{"formula": "TaNb2W", "sg": "P2/m", "xc": "r2SCAN", "number of 5d electrons per tantalum atom in filled states": 4.0, "centroid of the occupied Ta 5d PDOS (EF = 0) [eV]": -1.83, "number of 4d electrons per niobium atom in filled states": 4.3, "centroid of the occupied Nb 4d PDOS (EF = 0) [eV]": -1.84, "number of 5d electrons per tungsten atom in filled states": 4.9, "centroid of the occupied W 5d PDOS (EF = 0) [eV]": -2.00}
{"formula": "Sc4TeSe3", "sg": "Pmmm", "xc": "r2SCAN", "number of 3d electrons per scandium atom in filled states": 2.0, "centroid of the occupied Sc 3d PDOS (EF = 0) [eV]": -3.09, "number of 5s electrons per tellurium atom in filled states": 1.7, "centroid of the occupied Te 5s PDOS (EF = 0) [eV]": -13.12, "number of 5p electrons per tellurium atom in filled states": 4.7, "centroid of the occupied Te 5p PDOS (EF = 0) [eV]": -4.68}
{"formula": "Sr-Ca-Ag compound Sr2CaAg2", "sg": "P4/mbm, No. 127", "xc": "r2SCAN", "number of 4d electrons per silver atom in filled states": 9.9, "centroid of the occupied Ag 4d PDOS (EF = 0) [eV]": -4.99}
{"formula": "In3Te (indium telluride)", "sg": "R-3m, No. 166", "xc": "r2SCAN+rVV10", "number of 5s electrons per indium atom in filled states": 1.3, "centroid of the occupied In 5s PDOS (EF = 0) [eV]": -5.09, "number of 5p electrons per indium atom in filled states": 1.7, "number of 5s electrons per tellurium atom in filled states": 1.7, "centroid of the occupied Te 5s PDOS (EF = 0) [eV]": -11.62, "number of 5p electrons per tellurium atom in filled states": 4.2}
{"formula": "Sr3Mn2AlO9", "sg": "P-3m1", "xc": "r2SCAN+U", "number of 3d electrons per manganese atom in filled states": 4.8, "centroid of the occupied Mn 3d PDOS (EF = 0) [eV]": -4.05, "number of 3p electrons per aluminum atom in filled states": 0.6, "centroid of the occupied Al 3p PDOS (EF = 0) [eV]": -4.16, "number of 2p electrons per oxygen atom in filled states": 5.1, "centroid of the occupied O 2p PDOS (EF = 0) [eV]": -2.33}
{"formula": "Y-Ir-Pd-Ga compound Y2IrPdGa4", "sg": "Amm2, No. 38", "xc": "r2SCAN", "number of 4s electrons per gallium atom in filled states": 1.1, "centroid of the occupied Ga 4s PDOS (EF = 0) [eV]": -6.74, "number of 4p electrons per gallium atom in filled states": 2.2, "centroid of the occupied Ga 4p PDOS (EF = 0) [eV]": -2.97}
{"formula": "ScInTeSe", "sg": "R3m", "xc": "r2SCAN+rVV10", "number of 5p electrons per tellurium atom in filled states": 4.6, "DOS-weighted average of E − E_VBM over occupied Te 5p states [eV]": -3.19, "number of 4p electrons per selenium atom in filled states": 4.7, "DOS-weighted average of E − E_VBM over occupied Se 4p states [eV]": -3.70}
{"formula": "BaCa4Pd2", "sg": "Ima2", "xc": "r2SCAN", "number of 5p electrons per barium atom in filled states": 6.0, "centroid of the occupied Ba 5p PDOS (EF = 0) [eV]": -14.37, "number of 4d electrons per palladium atom in filled states": 9.7, "centroid of the occupied Pd 4d PDOS (EF = 0) [eV]": -2.97}
{"formula": "Pt-Ag-Sn compound Pt2AgSn", "sg": "P4/mmm, No. 123", "xc": "r2SCAN", "number of 5p electrons per tin atom in filled states": 2.7, "centroid of the occupied Sn 5p PDOS (EF = 0) [eV]": -4.95}
{"formula": "Sr2CaTaO6", "sg": "P21/c", "xc": "r2SCAN", "number of 5d electrons per tantalum atom in filled states": 2.3, "centroid of the occupied Ta 5d PDOS (EF = 0) [eV]": -3.08, "number of 2p electrons per oxygen atom in filled states": 5.1, "centroid of the occupied O 2p PDOS (EF = 0) [eV]": -1.59}
{"formula": "Y5AgSe8 (yttrium silver selenide)", "sg": "F-43m, No. 216", "xc": "r2SCAN+rVV10", "number of 4d electrons per silver atom in filled states": 9.9, "DOS-weighted average of E − E_VBM over occupied Ag 4d states [eV]": -2.55, "number of 4d electrons per yttrium atom in filled states": 1.7, "number of 4p electrons per selenium atom in filled states": 4.8, "DOS-weighted average of E − E_VBM over occupied Se 4p states [eV]": -1.91}
{"formula": "La2Rh3Sn", "sg": "R-3m", "xc": "r2SCAN", "number of 5d electrons per lanthanum atom in filled states": 2.1, "centroid of the occupied La 5d PDOS (EF = 0) [eV]": -2.67, "number of 4f electrons per lanthanum atom in filled states": 0.2, "centroid of the occupied La 4f PDOS (EF = 0) [eV]": -1.93, "number of 4d electrons per rhodium atom in filled states": 8.4, "centroid of the occupied Rh 4d PDOS (EF = 0) [eV]": -2.40}